Computed values

zinc bismuth sulfide (Zn₂BiS) [No. 166] by LDA => mean atomic volume 19.1 Å³ per atom
K₂Ag₂SeTe [No. 187] by r²SCAN+D3(BJ) (remark: doubtful: it includes the strain energy of another functional's geometry) => heat of formation -0.77 eV per atom
Au2ZnSnTe4 [I-42m] by BEEF-vdW => average DOS within approximately ±0.2 eV of the Fermi level 0.226 states/eV per atom
TiPt2In [P4/mmm] by PET-MAD-S 1.6 (machine-learned potential) => mean atomic volume 16.9 Å³ per atom
D03 Mn₃Ga [No. 225] by HSE06 (remark: not the ground state) => calculated energy band gap 0.00 eV [experiment: Mn3Ga (tetragonal DO22, I4/mmm): band gap 0 eV (a metal, no gap)]
HfSnS₂Se₂ [No. 12] by r²SCAN+rVV10 (remark: without LO-TO splitting) => ω_max(Γ) 314 cm^-1
PdGa intermetallic [No. 221] by r²SCAN+rVV10 => average DOS within approximately ±0.4 eV of the Fermi level 0.333 states/eV per atom
cesium lithium antimonide (CsLi₂Sb) [No. 166] by MACE-MPA-0+D3(BJ) (machine-learned potential) (remark: without LO-TO splitting) => ω_max(Γ) 405 cm^-1
SrY2F8 [C2/m] by PBEsol => isotropic aggregate VS 2.102 km s⁻¹, θD^el 300.5 K
Lu4N3 [I4/mmm], on the lattice of Y4N3 by PBEsol => bulk resistivity at room temperature 42.4 μΩ·cm
Ge₃C [No. 115] by r2SCAN (remark: metallic, and in good metals electrons carry most of the heat; the lattice part leaves out scattering by electrons, so may be too high) => mean κ_lat (T = 300 K) 40.23 W/m-K, lattice contribution to the thermal conductivity normal to the c axis at 300 K 41.29 W/m-K, c-axis κ_lat at 300 K 38.11 W/m-K, isotopically pure lattice thermal conductivity κ_pure at 300 K, averaged over x, y and z 48.13 W/m-K
strontium palladium ruthenium germanide (SrPdRuGe₂) [No. 119], lattice fixed to that of SrNiRuGe₂ by HISS => average DOS within approximately ±0.2 eV of the Fermi level 0.207 states/eV per atom